First-principles data

r2SCAN+rVV10 gives the reaction Ru(PhEt)(Et-chd) → Ru(PhEt)* + Et-chd (Ru(PhEt)(Et-chd) = (1-ethyl-1,4-cyclohexadiene)(ethylbenzene)ruthenium) at a full inhibitor layer of butylphosphonic acid (bound by BuPO3H2 + OH* → PC4H10O3* + H2O; 3.4 per nm²), less one molecule per cell, on amorphous SiO2 with 4.1 OH per 100 Å² of surface (slab cell with a surface area of 1.45 nm²) (remark: not checked against measurements; one patch of a glass that a learned potential made; the separated products may be too high; the slab has a lower form) an overall energy change of reaction from isolated reactants to isolated products of 2.34 eV.
rev-vdW-DF2 gives an ordered monolayer of the carboxylic acid C19H38O2 (R-COOH → RCOO* + ½ H2, R = octadecyl) on unmodified copper (100) (surface density 4.51 molecules per nm², 2 in each cell) (remark: not checked against measurements) a SAM formation energy per molecule vs the unfunctionalized surface and gas-phase precursor (negative if exothermic) of -2.41 eV, a SAM formation energy per area vs the unfunctionalized surface and gas-phase precursor (favorable when negative) of -10.9 eV/nm² and a work function of the surface without the monolayer of 4.81 eV.
DFT (r2SCAN) gives substitutional V on the Si site at the C core of the basal 30° Shockley partial dislocation in hexagonal SiC (space group #186) (4H polytype, Burgers vector 1/3⟨1-100⟩, line along ⟨11-20⟩, glide plane (0001), core structure: glide set, with its core atoms paired along the line, one defect per 12.3 Å of line) (remark: this method missed its lab check in Si) a binding energy to the dislocation in charge state 0 (positive = attractive) of 0.79 eV, a binding energy to the dislocation in charge state +1 (positive = attractive) of 0.41 eV and a binding energy to the dislocation in charge state -1 (positive = attractive) of 1.13 eV.
DFT (r2SCAN) predicts that H at the Σ19 (116)[1-10] symmetric tilt grain boundary in bcc Mo (1.63 solute atoms per nm²) (remark: this method missed its lab check) has an E_seg at the most stable site (reference: most stable site in bulk Mo, negative = bound) of -0.98 eV.
rev-vdW-DF2 gives the reaction cyclo[C(C(CH)(CH3))CHCHC(CH2)CHCH]* → cyclo[C(C(C)(CH3))CHCHC(CH2)CHCH]* + H* on Ru(10-11) (remark: not checked against measurements) an energy of reaction with all species adsorbed separately of -0.33 eV.
rev-vdW-DF2 predicts that the bond-breaking step that turns adsorbed Ni(C2H5)Cl into adsorbed Ni(C2H4)Cl plus hydrogen adatom on Al/Ni-terminated NiAl(110) (remark: this method puts whole depositions too far uphill) has an energy of reaction with all species adsorbed separately of -0.17 eV.
PBEsol + Boltzmann transport gives Si-terminated C54 TiSi2(010) under a thin melt-quenched SiO2 layer (layer of 39 atoms per nm², mean of 2 samples, cut with its top layer 0.72 Å above the next (Ti) layer, 163 Å² surface cell, with a the shortest axis and c the longest) (remark: the same calculation in r2SCAN missed its lab check on pure metals; a learned potential made the layer; the bare face reconstructs in this cell) a drift-momentum loss fraction 1 − p on electron scattering (specular = 0) of 0.785, a current-direction-averaged slope of film resistivity versus inverse thickness per surface, thick-film limit of 15.21 μΩ cm nm, a Δρ·d per surface, thick-film limit, I ∥ [100] of 14.90 μΩ cm nm and a Δρ·d per surface, thick-film limit, I ∥ [001] of 15.53 μΩ cm nm.
DFT (r2SCAN) gives a Ga atom (bonded to 4 O; 3.13 Å from the defect) at an O vacancy holding one H (charge -1; as H on metal; the missing O was bonded to 2 In and 1 Zn; nearest metals Zn at 1.4 Å, Ga at 1.5 Å, In at 2.4 Å, Zn at 2.9 Å and Zn at 3.5 Å) in a-InGaZnO4 model prepared by cooling at 3 K/ps (remark: not checked against measurements; a learned potential made the glass; metals trap two of the electrons, and in HSE06 such forms are almost never as stable as charge +1; without the cell's charged background, about 0.2 eV higher per unit of positive charge; with the core hole its sign may differ) a Ga 1s binding energy shift in the initial-state approximation, relative to the Ga mean in the pristine film of -0.52 eV and an initial-state Ga 1s core-level binding energy shift relative to the same atom in the defect-free structure of 0.04 eV.